Formula & Space group & Method & Electron effective mass [m_e] \\
\hline
GaAl2Si2As3 & P63mc & HSE06 with spin-orbit coupling where it matters, over all directions & 0.39 \\